Computed values

[perturbation theory (r²SCAN)] FeInGa2 [P21/c], temperature: 300, bands: hse06, carriers: holes, doping: 19: electronic permittivity, as AMSET was given it = 24.7
[DFT (r2SCAN)] Lu3B5O12 [Pmna], (001) surface: surface energy = 1.25 J/m2
[HSE06+D3] trigonal Ge2As2TeSe4 [P-3m1]: magnetic moment = 0.00 μB/atom
[HSE06+D3] hexagonal ordered GaSe0.5S0.5 [P6_3mc]: volume = 22.3 Å³/atom